Crystal	Space group	System	Theory	Remark	Lowest principal value of the saddle's elastic dipole less the ground state's orientation average (positive if it expands the crystal) [eV]	Middle principal value of the saddle's elastic dipole less the ground state's orientation average (positive if it expands the crystal) [eV]	Highest principal value of the saddle's elastic dipole less the ground state's orientation average (positive if it expands the crystal) [eV]
wurtzite gallium nitride	P63mc	interstitial Mn diffusion, path: the lowest for long-range travel within one plane, charge +2	PBEsol	a rival form or path lies close; the supercell may bias an open shell's anisotropy; not checked against measurements	-0.4	0.9	14.3